DFT results

## trigonal BaMnO2 (P3121)
r2SCAN+U results
density: 5.32 g/cm³

## K2NiO2 (I4/mmm)
r²SCAN results
calculated least direct gap: 2.00 eV